{"formula": "MoPO₅", "sg": "P4/n", "case": "N_O (1-fold site), 5% N substitution", "xc": "HSE06@PBE", "calculated largest E_g near the Fermi energy [eV]": 1.756, "calculated E_LUMO − E_HOMO [eV]": 1.386, "net μ_spin per cell [Bohr magnetons]": 3, "largest atomic spin magnetic moment [Bohr magnetons]": 0.808}
{"formula": "1T-SnSe₂", "sg": "P3̄m1", "case": "B_Sn, 1-in-9 replacement", "xc": "rVV10", "substitutional energy [eV]": 1.73}
{"formula": "CaBiO₂I", "sg": "Cmcm", "xc": "PBEsol", "m_e* [m0]": 0.61}
{"formula": "SnGe₃Si₂N₈", "sg": "C2/m", "case": "neutral v_Ge (6-fold site), calculated in a cell of 28 atoms", "xc": "r²SCAN", "net μ_spin per cell [Bohr magnetons]": 4, "largest atomic spin magnetic moment [Bohr magnetons]": 0.598}